compound  space group  case  theory  remark  change in relaxed cleavage energy per iron atom (energy of segregation from the crystal to the cleaved surface, negative means embrittlement) [eV]  relative change in relaxed work of separation with respect to the pure crystal [%]
Co  P63/mmc  cleavage through a sheet of Fe on Co sites in the (0001) plane, 4.78 Fe per nm² or 1 per 4 primitive cells of the plane, neutral cell, cut between atomic planes 1.98 Å apart  r2SCAN+rVV10 on rescaled PBEsol geometries  the same calculation in PBEsol missed its lab check  0.06  0.9